DFT results

At the r2SCAN+SOC level, a neutral Nb-on-Pd antisite (Nb_Pd) (site 1 of 5) in tetragonal NbPd14Al in P4/mmm (32-site supercell) shows an electronic DOS in a window of about ±0.4 eV centered on the Fermi energy of 0.765 states/eV per atom.

According to r2SCAN+SOC, a neutral Pd-on-Al antisite (Pd_Al) in rhombohedral BaPdZnAl in R3m (32-site supercell) has an electronic DOS in a window of about ±0.4 eV centered on the Fermi energy of 0.623 states/eV per atom.

According to DFT (PBEsol), Ni substituting for Ir (site 1 of 3) in Ca2Ir4InGe3 in C222 (1 in 12) has an electronic DOS in a window of about ±0.4 eV centered on the Fermi energy of 0.456 states/eV per atom.

At the r2SCAN+SOC level, orthorhombic LaRh2P2 in Cmme shows an electronic DOS in a window of about ±0.4 eV centered on the Fermi energy of 0.497 states/eV per atom.

At the BLYP level, triclinic V2Mo13 in P-1 shows an electronic DOS in a window of about ±0.4 eV centered on the Fermi energy of 0.611 states/eV per atom.

At the r2SCAN meta-GGA level, C on the N site (C_N) in monoclinic Zr2InN in P21/m (on 1 of 8 sublattice sites) shows an electronic DOS in a window of about ±0.4 eV centered on the Fermi energy of 0.493 states/eV per atom.

According to DFT-LDA, tetragonal ordered W2.5Mo0.5Al in P-4m2 has an electronic DOS in a window of about ±0.4 eV centered on the Fermi energy of 0.416 states/eV per atom.

According to r2SCAN+SOC, Sn on the Nb site (Sn_Nb) (6-fold site) in tetragonal Nb3B2 in P4/mbm (on 1 of 18 sublattice sites) has an electronic DOS in a window of about ±0.4 eV centered on the Fermi energy of 0.321 states/eV per atom.

At the DFT (PBEsol) level, Cd on the Ag site (Cd_Ag) (site 3 of 3) in tetragonal ZrAg5 in P4/mmm (on 1 of 20 sublattice sites) shows an electronic DOS in a window of about ±0.4 eV centered on the Fermi energy of 0.481 states/eV per atom.

According to r2SCAN+rVV10, tetragonal KLaFe2O6 in P4/mmm has an electronic DOS in a window of about ±0.4 eV centered on the Fermi energy of 0.185 states/eV per atom and a largest atomic spin magnetic moment of 3.279 μB.

At the HSE06 hybrid DFT level, orthorhombic ordered TiW0.5Mo0.5Te4 in Pmm2 shows an electronic DOS in a window of about ±0.4 eV centered on the Fermi energy of 0.420 states/eV per atom.

According to r2SCAN+rVV10, rutile VO2 in P42/mnm has an electronic DOS in a window of about ±0.4 eV centered on the Fermi energy of 0.459 states/eV per atom, a spin polarization ratio near the Fermi energy of 99.54 % and a largest atomic spin magnetic moment of 0.953 μB.

According to r2SCAN meta-GGA, Cr on the W site (Cr_W) in cubic Ta2WMn in Fm-3m (Cr doping level: 12.5%) has an electronic DOS in a window of about ±0.4 eV centered on the Fermi energy of 0.639 states/eV per atom.

According to TASK, Co on the Ir site (Co_Ir) (site 3 of 3) in tetragonal VCr4Ir5 in P4/mmm (Co doping level: 20%) has an electronic DOS in a window of about ±0.4 eV centered on the Fermi energy of 0.965 states/eV per atom.

According to HSE06 hybrid DFT, La on the Sr site (La_Sr) in tetragonal SrMgPt2Zn in I-4m2 (on 1 of 5 sublattice sites) has an electronic DOS in a window of about ±0.4 eV centered on the Fermi energy of 0.315 states/eV per atom.

At the vdW-DF-cx level, Zr substituting for Sc in ScIn in P4/mmm (1 in 16) shows an electronic DOS in a window of about ±0.4 eV centered on the Fermi energy of 0.879 states/eV per atom.